Computed values

Within PBEsol, Si: the Si(001) surface with 1 C, 1 O and 1 H added, structure 6879d3 is found to have an E − E_start of -0.42 eV.